DFT results

Q: What does r2SCAN give for Ga dissolved in Ta2N (ditantalum nitride) (P-31m, trigonal) (chemical-potential range limited by precipitation of the pure elements or by vacancies forming spontaneously, without other compounds as competing phases) (remark: this method missed its lab check)?
A: The equilibrium activation energy for diffusion by the Ta vacancy mechanism, relative to its most stable site (Ta-rich limit) is 5.74 eV and the equilibrium activation energy Q for diffusion via Ta vacancies in the N-rich limit, measured from its lowest-energy site is 4.20 eV.